Calculated properties

Within scalar-relativistic CCSD(T), an isolated O⁰–Cl⁰ atom pair (lowest electronic state found, relative to the separate atoms) (remark: not checked against measurements) is found to have a V(r = 0.8 Å) of 68.54 eV, a V(r = 0.9 Å) of 35.85 eV, a V(r = 1 Å) of 17.65 eV, a V(r = 1.1 Å) of 7.592 eV, a V(r = 1.2 Å) of 2.143 eV and a V(r = 1.3 Å) of -0.698 eV. Within scalar-relativistic r2SCAN, an isolated B⁰–Sr⁰ atom pair (lowest electronic state found, relative to the separate atoms) (remark: not checked against measurements) is found to have a V(r = 0.125 Å) of 8973.9 eV, a V(r = 0.15 Å) of 6476.3 eV, a V(r = 0.2 Å) of 3746.2 eV, a V(r = 0.25 Å) of 2418.4 eV, a V(r = 0.3 Å) of 1663.9 eV and a V(r = 0.35 Å) of 1163.2 eV.